Simulation summary

When SnSi5Ge2C4 (Pm) is calculated with DFT-PBEsol (remark: doubtful: it includes the strain energy of another functional's geometry), the energy of formation is 0.36 eV per atom.

We ran PET-OMat-S (machine-learned potential) on W2MoPtTe8 (Pm) (remark: doubtful: it includes the strain energy of another functional's geometry) and found that its energy of formation is -0.12 eV per atom.

When Ge2SiN4 (Pm) is calculated with r2SCAN+rVV10 (remark: doubtful: it includes the strain energy of another functional's geometry), the energy of formation is -0.62 eV per atom.

When BaSrZrRuO6 (Cm) is calculated with MACE-MPA-0 (machine-learned potential), the energy of formation is -2.52 eV per atom.

When SnSiC2 (Cm) is calculated with DFT-r2SCAN, the energy of formation is 0.21 eV per atom.

We ran DFT (LDA) on a sheet of 3R-WS2 (layer count 1) (remark: doubtful: it includes the strain energy of another functional's geometry) and found that its energy of formation is -1.00 eV per atom.

When LuNi2B2C (I4/mmm) is calculated with DFT-r2SCAN, the energy of formation is -0.57 eV per atom.

When Si3GeSn2 (Imm2) is calculated with DFT-PBEsol, the energy of formation is 0.12 eV per atom.